Calculated properties

A Mg–Zn defect pair (Mg_Ga–Zn_Ga) in beta-Ga2O3 (defect charge -1, S = 1/2, Ga positions (4 × O, d_avg = 1.84 Å) and (6 × O, d_avg = 2.00 Å), ~C1 point symmetry) was studied in r²SCAN on HSE06 geometries, where its integrated spin density summed over all Ga sites equals -0.02 electrons, its integrated spin density summed over all Mg sites equals 0.00 electrons, its integrated spin density summed over all O sites equals 1.01 electrons and its integrated spin density summed over all Zn sites equals 0.01 electrons.

A Te–vacancy defect pair (Te_P–V_P) in zinc-blende GaP (q = +1, S = 1/2, approximately C1 symmetry) was studied in PBEsol on HSE06 geometries (remark: this charge is never the stable one), where its integrated spin density summed over all Ga sites equals 0.63 electrons, its integrated spin density summed over all P sites equals 0.35 electrons and its integrated spin density summed over all Te sites equals 0.01 electrons.